{"compound": "Sr2Bi2O2S3", "space_group": "C2/m", "system": "Bi vacancy", "method": "r2SCAN with HSE06 band edges", "remark": "further charges may be stable", "zero-phonon transition energy for electron capture by the q = -2 defect [eV]": 1.14, "relaxation energy for electron capture in charge state -2 [eV]": 0.67, "average phonon energy for electron capture in charge state -2 [meV]": 29, "lower bound to the Huang-Rhys S factor for electron capture at a centre in charge state -2": 22.7, "classical barrier for nonradiative electron capture in the -2 charge state [eV]": 0.08, "luminescence band maximum for radiative capture of an electron by the defect with charge -2 [eV]": 0.47}